* tetragonal Nb4N3 in I4/mmm, #139, zinc diffusing interstitially: RPBE on r2SCAN geometries (remark: not checked against measurements; a lower path may be missing) migration energy in the (001) plane 3.45 eV, upper-bound activation energy for migration in three dimensions 4.13 eV, dissolution energy of Zn at the rate-limiting saddle point (reference: bulk zinc) 7.13 eV
* cubic La2O3, substitutional calcium impurity at the lanthanum site, Wyckoff position 24d, coordinated by 6 O at an average distance of 2.45 Å: hybrid DFT (HSE06) (remark: r2SCAN misplaces the host's 4f levels; the host's gap may be too narrow; not checked against measurements) transition level (−1/+1) above Ev 1.03 eV, transition level (−1/+1) below Ec 3.92 eV
* bare WC(0001), ending in W, ordered monolayer of the phosphonic acid C18H39O3P (R-PO(OH)2 → RPO3H* + ½ H2, R = octadecyl), 3.42 molecules per nm², 1 per cell: optB88-vdW on rev-vdW-DF2 geometries (remark: this kind of calculation missed its lab check; such changes were mostly too negative; noisy by about 0.05 eV) overlayer-induced change in work function ΔW -2.48 eV
* cubic GaSb in F-43m, #216, Cu substituting for Ga at the Sb core of a 90° Shockley partial, Burgers vector 1/6⟨112⟩, line along ⟨110⟩, glide plane (111), core structure: glide set, with the double-period reconstruction, one defect per 17.3 Å of line: HSE06 on r2SCAN geometries (remark: not checked against measurements; an electronic state is unsure) ground-state charge of the core-segregated defect with EF at the middle of the band gap -2 e, ground-state charge of the defect in bulk material away from the dislocation, EF at the middle of the band gap -2 e, charge transition level ε(0/-1) in the bulk, relative to the VBM 0.07 eV, charge transition level ε(-1/-2) in the bulk, relative to the VBM 0.18 eV
* rutile TiO2 in P42/mnm, Os on Ti's site, charge +2, spin 1, about C2h symmetry, nucleus: Ti with 6 O at 1.90 to 2.10 Å, 3.65 Å from the atom with the most spin, mean of 2 alike: hybrid DFT (HSE06) (remark: not checked against measurements; the sign means little, as η is near 1) ⁴⁷Ti quadrupolar coupling constant -23.4 MHz, ηQ 0.92
* gaseous BrF5, name: bromine pentafluoride: G0W0@ωB97X-D3(BJ)//ωB97X-D3(BJ) (remark: not checked against measurements) binding energy of the occupied level numbered 7 from the HOMO, degenerate sets counted once 20.9 eV, binding energy of the occupied level numbered 8 from the HOMO, degenerate sets counted once 28.5 eV, binding energy of the occupied level numbered 9 from the HOMO, degenerate sets counted once 37.2 eV, binding energy of the occupied level numbered 10 from the HOMO, degenerate sets counted once 38.1 eV
* bare Rh(111), band of the C-O stretch of CO bonded to Ni (one mode per cell) at the reacting site after the step Ni(CO)4 → Ni(CO)3* + CO*, 1.0 nm² cell: r2SCAN+rVV10 (remark: such values missed their lab check in r2SCAN+rVV10; the product may have lower forms) wave number (harmonic) 2151 cm⁻¹
* amorphous phase of In-Ga-Zn-O with 1:4:1 cation stoichiometry, O atom (bonded to 1 In, 1 Ga and 2 Zn; 2.58 Å from the defect) at interstitial H (charge -1; as H on metal; nearest metals Ga at 1.7 Å, Zn at 1.9 Å, Zn at 2.6 Å, Ga at 3.1 Å and Ga at 3.3 Å): HSE06 on r2SCAN geometries (remark: such values missed their lab check; a learned potential made the glass; usually not the lowest form at this charge; the sign means little, as η is near 1) ¹⁷O C_Q -3.23 MHz